Computed values

Fe3Ca2B5 (space group C2) was studied in r2SCAN, where its bulk modulus equals 122 GPa.
Zn3Ga2Cr12Se24 (space group I-4m2) was studied in r2SCAN, where its volume equals 21.3 Å³/atom.
Tm3PrS6 (space group P21/m) was studied in r2SCAN, where its elastic constant (C46) equals -0.9 GPa.
FeMn3 (space group Amm2) was studied in r2SCAN, where its mean Bader basin volume (Mn) equals 13.4 Å³ and its mean Bader basin volume (Fe) equals 13.1 Å³.
AsSe6IF6 (space group P2/c) was studied in r2SCAN+rVV10 shifted to the HSE06 gap, where its refractive index at long wavelengths equals 2.36, its electronic permittivity equals 5.55, its refractive index at 589 nm equals 2.71, its birefringence at long wavelengths equals 0.335, its birefringence at 589 nm equals 0.738 and its onset of direct absorption at 1 per μm equals 2.37 eV.
Within r2SCAN, Ru5CoTa2B2 (space group P4/mbm) is found to have an energy of formation of -0.44 eV/atom.
Within r2SCAN, Ga2MgBa2P4 (space group C2/m) is found to have a volume of 23.8 Å³/atom.
GaMn4Cr (space group C2/m) was studied in r2SCAN, where its energy of formation equals -0.08 eV/atom.
Within r2SCAN, Ga3Au2Ca (space group C2/m) is found to have a volume of 19.5 Å³/atom.
Rh5La2As2 (space group P4/mmm) was studied in r2SCAN, where its shear modulus equals 52.1 GPa, its Young's modulus equals 137 GPa, its Poisson ratio equals 0.31, its density equals 9.47 g/cm³, its hydrostatic bulk modulus equals 123 GPa and its universal anisotropy index equals 0.21.
Within r2SCAN, Au2SnSb (space group P4/mmm) is found to have an energy of formation of -0.06 eV/atom.
HgFrCl2 (space group I4mm) was studied in r2SCAN+rVV10, where its distance to the next valence band equals 0.84 eV.
VCr2AlO6 (space group R3) was studied in HSE06, where its computed least direct gap equals 3.14 eV.
NiLa2Sb (space group Pnma) was studied in r2SCAN+rVV10, where its bulk modulus equals 58 GPa.
KCsSiTe2S (space group P-1) was studied in r2SCAN+rVV10, where its nearest neighbours (Si–S) equals 2.20 Å, its nearest neighbours (Si–Te) equals 2.46 Å, its nearest neighbours (K–S) equals 3.28 Å and its nearest neighbours (Cs–S) equals 3.67 Å.
AuTe2F (space group Cm) was studied in HSE06, where its computed band gap with spin-orbit coupling equals 0.00 eV.